Calculations on Sr<sub>2</sub>Pd<sub>4</sub>Ge<sub>3</sub>Si (P-4m2) with DFT-PBEsol yield a density of states within about 0.4 eV of the Fermi energy of 0.510 states/eV per atom.